Computed values

Within HSE06-D3(BJ)//r²SCAN+rVV10, the reaction Ga(CH3)3(g) + H* → Ga(CH3)2* + CH4(g) (exchange with a surface group; the two bonds swap partners) at a surface Ge atom on H-covered Ge(111) (1.25 nm² cell) (remark: not checked against measurements) is found to have an energy barrier measured from the adsorbed state of 0.99 eV, an energy of the transition state above the separated reactants of 0.45 eV, an E_b,rev referenced to the adsorbed products of 1.88 eV and an effective energy barrier including the desorption step (largest climb from any state to any later state) of 0.99 eV.
Within GGA-PBEsol, zinc cluster containing 3 atoms, supported on titanium(0001) (energetically preferred 3D or upright adsorption geometry) (remark: the program warned about an electronic state; the slab's magnetism may be an artefact) is found to have a d_min(Zn-Zn) in the cluster of 2.52 Å, a shortest distance to a surface Ti atom of 2.61 Å, a cluster net spin magnetic moment from Hirshfeld analysis of 0.0 μB and a cluster adhesion energy referenced to the unrelaxed gas-phase cluster in its supported shape (positive means bound) of 4.04 eV.